DFT results

Calculations on B_Si-O_i in 4H-carborundum (4H polytype, charge 0, C1 but nearly Cs symmetry, local vibrational mode: the 2nd highest of 3) with r2SCAN meta-GGA yield a KE(defect B)/KE(mode) of 0.49, a kinetic energy fraction of the mode localized on the larger contributor of the 2 C neighbors at 1.59 Å from the defect B of 0.21, a squared amplitude of the normalised mass-weighted eigenvector on a C atom 1.59 Å from the defect B, smaller of 2 such values of 0.19 and a polar angle θ of the displacement relative to c (defect B) of 90 degrees.